r²SCAN+rVV10//rev-vdW-DF2 gives *CH3CH(CH2)NC → *CH3C(CH2)NC + *H over Ni(111) (remark: the same calculation in rev-vdW-DF2 missed its lab check) an activation energy from the adsorbed reactant of 0.35 eV.
optB88-vdW//rev-vdW-DF2 predicts that the bond scission of adsorbed Al(C2H5)Cl2 that gives AlCl2* and C2H5* on the Al-terminated (100) surface of RuAl (remark: the same calculation in rev-vdW-DF2 missed its lab check) has an activation energy from the adsorbed reactant of 0.98 eV and an apparent activation barrier, referenced to the gas-phase reactant of -1.36 eV.
RPBE//rev-vdW-DF2 predicts that the reaction Al(CH3)BrCl* → Al(CH3)Cl* + Br* on Al-terminated Al3Ta(110) has an activation energy from the adsorbed reactant of 0.34 eV and an apparent activation barrier, referenced to the gas-phase reactant of -0.84 eV.
r²SCAN+rVV10//rev-vdW-DF2 gives *CH2CHCHC → *CHCHCHC + *H over Mo(110) (remark: the same calculation in rev-vdW-DF2 missed its lab check) an activation energy from the adsorbed reactant of 0.35 eV.
optB88-vdW//rev-vdW-DF2 gives SiCl2F* → SiCl2* + F* on the Si-terminated (10-11) surface of hexagonal MoSi2 (remark: the same calculation in rev-vdW-DF2 missed its lab check) an activation energy from the adsorbed reactant of 0.08 eV.
rev-vdW-DF2 predicts that dissociation of adsorbed SiHSiH into 2 adsorbed SiH on Ru(10-11) (remark: this method missed its lab check; an adsorbate has partly split) has an activation energy from the adsorbed reactant of 0.72 eV.
r²SCAN+rVV10//rev-vdW-DF2 gives the reaction cyclo[CH(SiCl3)CHCHCHCH]* → (Cp)* + SiCl3* on Si-terminated Mo3Si(110) (remark: the same calculation in rev-vdW-DF2 missed its lab check) an activation energy from the adsorbed reactant of 0.60 eV and an apparent activation barrier, referenced to the gas-phase reactant of -0.22 eV.
rev-vdW-DF2 predicts that Ir(C2H4)F5* → IrF5* + C2H4* on Ir(111) (remark: this method missed its lab check; only an estimate, as no saddle converged) has an activation energy from the adsorbed reactant of 2.04 eV.
optB88-vdW//rev-vdW-DF2 gives the reaction Rh(C2H4)2(Cp)* → Rh(cyclo[CCHCHCHCH])(C2H4)2* + H* on Rh(111) precovered with 10.2 O per nm² (1.57 nm² cell) (remark: the same calculation in rev-vdW-DF2 missed its lab check on clean surfaces' barriers; includes a transfer of charge that depends on the cell, and is probably overstated) an activation energy from the adsorbed reactant of 0.74 eV.
r²SCAN+rVV10//rev-vdW-DF2 gives the reaction CH3N(CH2)CH2CH2N(CH3)CH3* → CH3N(CH3)CH2CH2NCH3* + CH2* on Si-terminated CoSi2(111) (remark: the same calculation in rev-vdW-DF2 missed its lab check) an activation energy from the adsorbed reactant of 0.55 eV.
rev-vdW-DF2 predicts that the splitting of surface-bound Mo(NH3)Br2 into surface-bound Mo(NH3)Br and one bromine adatom on the (001) face of beta-Mo2N terminated by molybdenum and nitrogen (remark: this method missed its lab check) has an activation energy from the adsorbed reactant of 0.53 eV.
optB88-vdW//rev-vdW-DF2 predicts that the reaction SiH2I2* → SiH2I* + I* on Ru/Si-terminated CsCl-type RuSi(110) (remark: the same calculation in rev-vdW-DF2 missed its lab check; it probably has a faster way to split; only an estimate, as no saddle converged) has an activation energy from the adsorbed reactant of 0.18 eV and an apparent activation barrier, referenced to the gas-phase reactant of -1.55 eV.